Computed values

crystal	system	functional	remark	E(0/-1) − EV, with EV of Al0.25Ga0.75As [eV]	CTL (0/-1) depth below the Al0.25Ga0.75As CBM [eV]
interstitial H near the interface of pseudomorphic Al0.25Ga0.75As on GaAs(001)	0.1 Å into the GaAs from interface 1, bonded to 1 As + 1 Ga at charge +1, bonded to 1 Ga at charge -1	HSE06 hybrid DFT	one site in one model; a metastable level; this method missed its lab check	0.52	1.06